compound & symmetry & system & functional & remark & result \\
\hline
second transition state in the aqueous cleavage of the Si-N bond of Si(NH2)3-NHSiH3 (a cluster model of silicon nitride) by water (helped by ethylenediamine) & - & 3 further explicit waters, etchant at 1 mol/L, associative path; at this point: H transfer & ωB97M-V/SMD//B3LYP-D4 & - & Si–N(leaving group) Wiberg bond index 0.72; IAO net charge q(Si) of the central atom 1.69 e; IAO-derived partial atomic charge on the N being displaced -1.17 e \\
4H-SiC & P63mc & Mg on Si's site, 4H polytype, charge 0, spin 1, on the quasi-cubic site of Si, about Cs symmetry & r2SCAN on HSE06 geometries & - & total spin-up minus spin-down population of the C atoms 1.86 electrons; total spin-up minus spin-down population of the Mg atoms 0.09 electrons; total spin-up minus spin-down population of the Si atoms 0.04 electrons \\
gaseous MoCl2Br3 & - & name: tribromodichloromolybdenum & CCSD(T)//ωB97X-D3(BJ) & not checked against measurements; a ground state's spin is unsure & adiabatic ionization energy (AIE) 8.89 eV \\
wz-ZnO with a cation-site Mg concentration of 50% & - & (0001) layer biaxially strained by -1%, one Zn$_{24}$Mg$_{24}$O$_{48}$ quasirandom cell, no configurational averaging & r2SCAN+rVV10 & not checked against measurements & clamped static relative permittivity perpendicular to the c axis 6.60; static dielectric constant along c at fixed strain 7.48 \\
CH$_{3}$C(O)NCH$_{2}$(ads) on Ru(0001) & - & - & detailed balance with unit sticking on rev-vdW-DF2 & this method missed its lab check on binding energies & common logarithm of the desorption rate coefficient k$_{des}$ in s⁻¹ at 200 °C -11.4; common logarithm of the desorption rate coefficient k$_{des}$ in s⁻¹ at 300 °C -6.1; common logarithm of the desorption rate coefficient k$_{des}$ in s⁻¹ at 400 °C -2.4 \\
aqueous cleavage of the Si-O bond of Si(OH)2-O in the ring Si(OH)2O(SiH2O)3 (a cluster model of SiO2) by acid hydrolysis with H3O⁺ & - & 3 added explicit waters, c(etchant) = 1 mol/L, along the associative path & ωB97M-V/C-PCM//B3LYP-D4 & this method missed its lab check; the change with temperature is unreliable; probably too high, as the hydronium must stay beside the bond & common logarithm of the transition-state theory (TST) rate per bond per second in 1 molar etchant at 80 °C -3.4; common logarithm of the transition-state theory (TST) rate per bond per second in 1 molar etchant at 160 °C -2.4 \\
gas-phase reaction ZrCl3I → ZrCl3 + I & - & - & PBE0-D3(BJ) & not checked against measurements & ΔH$_{diss}$(298 K) of the bond 326.7 kJ/mol; entropy of reaction at 298 K and 1 bar 132 J/(mol K) \\
amorphous InGaZnO$_{4}$ surface at a coverage of 6.9 OH per nm² & - & N atom (bonded to 2 C and Zr, and to Ga of the surface; N-C 1.47 Å, N-Zr 2.35 Å, N-surface Ga 2.16 Å) of intact adsorbed ZrCp(NMe2)3, surface coverage 0.86 nm⁻² & r2SCAN ΔSCF on r2SCAN+rVV10 geometries & its lab check passed, but had no case like this; one small patch, and a learned potential made the glass; the surface is metastable, as it has a lower form; at best metastable, as a reacted form is lower & N 1s core ionization energy (relative to the vacuum level of the surface with no adsorbate, calibrated using one experimental peak) 403.10 eV \\
gas-phase reaction ReCp(C2Me2)(CO)2 → ReCp(C2Me2)(CO) + CO & - & C2Me2: 2-butyne & a collision-limit estimate on ωB97M(2)//PBE0-D3(BJ) & not checked against measurements & log10 of an upper bound on the high-pressure rate constant in s⁻¹ at 200 °C 3.3; log10 of an upper bound on the high-pressure rate constant in s⁻¹ at 300 °C 6.0; log10 of an upper bound on the high-pressure rate constant in s⁻¹ at 400 °C 7.9 \\
Ti-alloyed polar Pca2₁ HfO$_{2}$ with Ti on 6.25% of cation sites & - & (111) thin film, in-plane biaxial strain -1%, one Hf$_{30}$Ti$_{2}$O$_{64}$ quasirandom supercell, homogeneous ferroelectric switching with the path passing through the tetragonal polymorph & HSE06 on r2SCAN+rVV10 geometries & the tetragonal structure is distorted & calculated electronic band gap (at the transition state) 4.99 eV \\
ordered Hf$_{0.5}$Zr$_{0.5}$O$_{2}$ & P2$_{1}$ & Ge$_\text{Zr}$ defect, ordered alloy, elemental reference states for all atomic chemical potentials & r2SCAN with HSE06 band edges & not checked against measurements & midgap formation energy 6.99 eV; most stable charge state with the Fermi level at midgap 0.00 e \\
loss of one H atom from adsorbed COOH to the Mo(110) surface, leaving CO$_{2}$* and H*, at an oxygen precoverage of 10.7 atoms per nm² & - & supercell area of 1.12 nm² & optB88-vdW//rev-vdW-DF2 & the same calculation in rev-vdW-DF2 missed its lab check on clean surfaces' barriers; the layer has a lower arrangement that the search missed; the barrier may be far too high, as the path may not begin at the reactant's lowest pose; the layer rearranges into a higher form than its reference, and a lower one may exist & E$_{TS}$ − E$_{IS}$, with the adsorbed reactant as initial state 1.77 eV; change in apparent activation energy relative to the clean surface, both measured from the gas phase 1.17 eV \\
diamond cubic Si & Fd-3m & Bi on Si's site next to C on Si's site, charge -1, Cs but nearly C3v symmetry, local vibrational mode: the highest of 2 & HSE06 at r2SCAN's lattice & - & harmonic wavenumber for a supercell of 64 lattice sites with single-k-point sampling 796 cm⁻¹ \\
(001)-oriented polar orthorhombic Hf$_{0.5}$Zr$_{0.5}$O$_{2}$ (space group Pca2_1) between short-circuited (110)-oriented molybdenum electrodes & - & 8 cation planes thick, ordered alloy, bcc Mo strained to fit the film, abrupt single-domain model, polarization counted from cubic fluorite, with Y in place of all the outermost cations and 1/2 O removed for each outermost cation at its top interface & PBEsol with a finer k-mesh on r2SCAN+rVV10 geometries & not checked against measurements & energy difference between polarization states (up minus down) -0.69 J/m2 \\
4H-SiC (P63mc) with N on 2.78% of the C sites (1.3×10²¹ cm⁻³) & - & periodic array of neutral dopants, site beside 4 Si (hexagonal), at the undoped r2SCAN lattice, site symmetry 3m, no spin-orbit coupling & LAK on r2SCAN geometries & the same calculation in HSE06 missed its lab check; another form is close in energy, and other methods may prefer it & m*$_{opt}$ ∥ c (undoped host, rigid bands, same n) 0.707 m₀; Drude effective mass transverse to the c axis of the dopant-free host with the same number of electrons in rigid bands 0.387 m₀ \\
attack of aqueous HF$_{2}$⁻ on the SiGe cluster model GeH(SiH$_{3}$)$_{2}$-GeH$_{3}$ with cleavage of the Ge–Ge bond & - & 1 M etchant, +3 explicit H2O, direct reaction, no adduct formed & ωB97M-V/C-PCM//B3LYP-D4 & this method missed its lab check; no saddle was found, so a constrained structure stands in for it; a structure keeps a stray imaginary mode & free energy of the second transition state (Ge–O bond formation and hydrogen transfer) with respect to the isolated reactants at 25 °C 163.0 kJ/mol \\
La-substituted m-phase Hf$_{0.75}$Zr$_{0.25}$O$_{2}$ (P21/c) with a La cation fraction of 6.25% and a compensating O-vacancy fraction of 1.56% & - & fully relaxed Hf$_{23}$Zr$_{7}$La$_{2}$O$_{63}$ supercell, one special quasi-random structure & HSE06 hybrid DFT & not checked against measurements & shortest lattice parameter of the pseudocubic cell 5.159 Å; pseudocubic lattice parameter b$_{pc}$, with a$_{pc}$ ≤ b$_{pc}$ ≤ c$_{pc}$ 5.222 Å; largest pseudocubic lattice parameter 5.329 Å \\
aqueous species As(OH)$_{2}$(H$_{2}$O)⁺ & - & trigonal pyramid, spin singlet & ωB97M-V/SMD//B3LYP-D4 with 12 explicit outer waters & - & avg. total IAO charge on outer H₂O 0.33 e \\
zinc-blende SiC (3C, F-43m) with 3.12% Te substitution on the Si sublattice (1.5×10²¹ dopants/cm³) & - & regular array of uncharged dopant atoms, r2SCAN-optimized cell of the undoped host, site point group -43m, spin-orbit effects omitted & LAK on r2SCAN geometries & not checked against measurements; another form is close in energy, and other methods may prefer it & n/N$_{D}$ 2 \\
OH-terminated α-cristobalite SiO$_{2}$(101) bearing 4.9 single Si–OH groups per square nanometer & - & Zr atom (in C7H11NZr; bonded to N and 5 C, and to 2 O of the surface) of the adsorbed product of the step O-Zr(C5H5)(NMe2)2* + H → O-Zr(C5H5)(NMe2)* + HNMe2 (earlier: ZrCp(NMe2)3 binds at O-H and loses NMe2 as HNMe2), surface coverage 0.61 nm⁻² & r2SCAN ΔSCF on r2SCAN+rVV10 geometries & its lab check passed, but had no case like this; its calibration, in a metal, may not carry over; the product may have lower forms; about the mean of a spin-split line; less sure for a transition metal in a compound & Zr 3d5/2 core ionization energy (relative to the vacuum level of the surface with no adsorbate, calibrated using one experimental peak) 185.65 eV \\
asymmetric 52.2° grain boundary (5 -11 3)/(-5 -9 7) (Σ31) in fcc Ir & - & - & r2SCAN + Landauer transport & this method missed its lab check & Sharvin-corrected specific resistance 0.584 fΩ m²; mean electron reflection probability for incidence from the (5 $\bar{1}$1 3) grain 54.7 %; mean electron reflection probability for incidence from the ($\bar{5}$ $\bar{9}$ 7) grain 52.7 %; Landauer conductance per unit area 0.9194 ×10¹⁵ S/m² \\
AlN(0001) with 3/4 ML NH$_{2}$ and 1/4 ML NH$_{3}$ on the top-layer Al atoms & - & reaction N-H* + Ru(dmpd)2 → N-Ru(dmpd)* + Hdmpd (Ru(dmpd)2 = bis(2,4-dimethylpentadienyl)ruthenium), surface cell area 1.00 nm² & rev-vdW-DF2//r2SCAN+rVV10 & r2SCAN+rVV10 missed its lab check on barriers; a lower path may exist; the polar slab has an unscreened field & surface reaction barrier starting from the adsorbed state 2.59 eV; transition-state level, with the zero of energy at the separated reactants 1.98 eV \\
gas-phase dissociative electron attachment e⁻ + VO(OiPr) → VO + OiPr⁻ & - & - & PBE0-D3(BJ)//ωB97X-D3(BJ) & not checked against measurements & minimum energy thermochemically required for the reaction at 0 K 2.17 eV \\
the gas-phase dissociation YH(NHMe)2⁻ → YH(NHMe)⁻ + NHMe & - & - & ωB97M-V//ωB97X-D3(BJ) & not checked against measurements & dissociation energy (T = 0 K) 3.48 eV \\
amorphous In-Zn oxide (In:Zn = 2:1) & - & O atom (bonded to 4 In; 3.38 Å from the defect) at interstitial H (charge +1; as a hydroxyl; nearest metals In at 2.4 Å, In at 2.7 Å, In at 2.8 Å, In at 2.9 Å and In at 3.3 Å) & LAK on r2SCAN geometries & such values missed their lab check; a learned potential made the glass; the sign means little, as η is near 1 & ¹⁷O C_Q -2.76 MHz \\
bare W(100) slab & - & one impact of a neutral 8 eV He atom, incident along the normal, on a line that passes 1.86 Å from W at the top and 1.91 Å from W at the top, slab at 0 K & r2SCAN molecular dynamics & one trajectory, not a mean & maximum depth d$_{max}$ of He below the topmost host atom (negative above it) 0.70 Å; minimum projectile–W separation during the impact 1.47 Å; highest recoil energy among the slab's tungsten atoms 0.30 eV \\
amorphous indium gallium oxide with an atomic In:Ga ratio of 3:1 & - & Ga atom (bonded to 4 O at 1.84 to 1.93 Å), defect-free quenched configuration #3 & LAK on r2SCAN geometries & such values missed their lab check; a learned potential made the glass & ⁷¹Ga QCC (C_Q) -21.0 MHz \\
C & Fd-3m & Al on C's site, charge 0, spin 1/2, about C3v symmetry, nucleus: C with 3 C at 1.50 to 1.52 Å and 1 Al at 1.77 Å, 2.92 Å from the atom with the most spin, mean of 3 alike & r2SCAN on HSE06 geometries & in a test radical the isotropic part was over 25% off the all-electron value & isotropic ¹³C hyperfine coupling constant 3.25 MHz; axial component b of the carbon-13 hyperfine tensor (A∥ = a + 2b) 4.24 MHz \\
ZrCp(NMe2)3 adsorbed on Si0.5Ge0.5(100)-(2×1), with one H on each dimer atom & - & molecularly adsorbed at 0.82 per nm² & RPBE-D3//r2SCAN+rVV10 & not checked against measurements; one random arrangement of the alloy & adsorption energy E$_{ads}$ (negative = exothermic) -0.64 eV \\
gaseous ReO2F3 & - & name: trifluorodioxorhenium & ωB97M-V//ωB97X-D3(BJ) & - & cation relaxation energy (E$_{relaxed}$ − E$_{neutral}$ geometry) -0.72 eV; ΔE$_{relax}$ (anion, neutral geometry → anion geometry) -0.54 eV \\
MoO$_{2}$H⁻ + H dissociation channel of electron attachment to an isolated MoO$_{2}$H$_{2}$ molecule & - & - & B2GP-PLYP-D3(BJ)//ωB97X-D3(BJ) & not checked against measurements & minimum energy thermochemically required for the reaction at 0 K 0.97 eV \\
gaseous Zr(MeCp)Me⁻ & - & quartet, anion of: methyl(methylcyclopentadienyl)zirconium & PBE0-D3(BJ)//ωB97X-D3(BJ) & a ground state's spin is unsure & doublet-state electronic energy with respect to the quartet state 0.10 eV \\